DFT results

BaPtPdIn2 (space group P4/nmm) | PET-MAD-S 1.6 (machine-learned potential) | elastic tensor component C11: 110.2 GPa | elastic tensor component C12: 46.45 GPa | elastic tensor component C13: 67.02 GPa | elastic tensor component C33: 103.6 GPa | elastic tensor component C44: 0.17 GPa
Ba2TiPbO6 (space group Fm-3m) | DFT (r2SCAN) | length of lattice vector a: 8.277 Å